Calculated properties

* the reaction Rh(C2H4)2(acac)* → Rh(C2H4)2* + acac* on Rh(211) precovered with 1.7 acac per nm², 1.78 nm² cell, acac: acetylacetonate: harmonic transition-state theory on optB88-vdW//rev-vdW-DF2 (remark: the same calculation in rev-vdW-DF2 missed its lab check on clean surfaces' barriers; a lower path may have been missed; DFT didn't follow the whole path; may be too fast, as any rise to the separated fragments isn't counted) log10 of the forward rate constant in s⁻¹ (200 °C) 8.5, log10 of the forward rate constant in s⁻¹ (300 °C) 9.5, log10 of the forward rate constant in s⁻¹ (400 °C) 10.3
* the reaction CH3OH* → CH3* + OH* on Ru(10-15) precovered with 5.9 C2H5 per nm², 1.35 nm² cell: harmonic transition-state theory on optB88-vdW//rev-vdW-DF2 (remark: the same calculation in rev-vdW-DF2 missed its lab check on clean surfaces' barriers; the layer has a lower arrangement that the search missed; the search may have missed a lower arrangement of the layer) log10 of the forward rate constant in s⁻¹ (200 °C) -3.2, log10 of the forward rate constant in s⁻¹ (300 °C) -0.4, log10 of the forward rate constant in s⁻¹ (400 °C) 1.6, log10 of the reaction probability per collision from the gas (300 °C, if the layer doesn't block it) -13.2
* the reaction MoO(PhEt)* → Mo(PhEt)* + O* on Mo(321) precovered with 13.2 O per nm², 1.67 nm² cell, PhEt: ethylbenzene: harmonic transition-state theory on RPBE//rev-vdW-DF2 (remark: the layer has a lower arrangement that the search missed; the barrier may be too high, as the path starts above the reactants' lowest state; may be too fast, as any rise to the separated fragments isn't counted) log10 of the forward rate constant in s⁻¹ (200 °C) -3.5, log10 of the forward rate constant in s⁻¹ (300 °C) -0.6, log10 of the forward rate constant in s⁻¹ (400 °C) 1.5
* CH$_{2}$CHCH(CH$_{2}$)O* → CH$_{2}$CHCHCH$_{2}$* + O* on Ir(100): harmonic transition-state theory on RPBE//rev-vdW-DF2 log10 of the forward rate constant in s⁻¹ (200 °C) 7.1, log10 of the forward rate constant in s⁻¹ (300 °C) 8.3, log10 of the forward rate constant in s⁻¹ (400 °C) 9.1, log10 of the backward rate constant in s⁻¹ (300 °C, per site at unit coverages) 1.0